Calculated properties

BeZn3Te4 (space group P-43m, no. 215), (110)-oriented surface, top layer ZnBeTe2, then Te, from the bulk band edges
functional: HSE06
ionization energy: 5.69 eV

CsCl-type RuZr, (111)-oriented surface, top layer a half-occupied layer of Ru, then Zr
functional: r2SCAN
surface energy: 2.53 J/m2